First-principles data

Within r2SCAN, a carbon-on-nitrogen substitution (site 1 of 2) in CaSiN$_{2}$ (space group #33) (1 in 16) is found to have a lattice constant a of 5.300 Å, a lattice constant b of 7.256 Å, a lattice constant c of 5.229 Å, a mean distance from the doped site to its 2 nearest neighbours of 1.840 Å and a change in volume per atom of 1.454 %.
Within r2SCAN, La2RhFeSi4 (space group Pm) is found to have a lattice constant a of 4.215 Å, a lattice constant b of 4.073 Å, a lattice constant c of 8.874 Å, a density of 6.159 g/cm³, a mean distance to the nearest neighbour of 2.551 Å and a mean distance from Rh to its 4 nearest neighbours of 2.352 Å.
Within r2SCAN, TiNi6Zn (space group P4/mmm) is found to have a lattice constant a of 5.039 Å and a lattice constant c of 3.526 Å.
A selenium-on-oxygen substitution (4-fold site) in hexagonal Gd$_{2}$O$_{3}$ (1 in 18) was studied in PBEsol, where its lattice constant a equals 3.790 Å, its lattice constant c equals 5.893 Å, its mean distance from the doped site to its 4 nearest neighbours equals 2.674 Å and its change in volume per atom equals 5.855 %.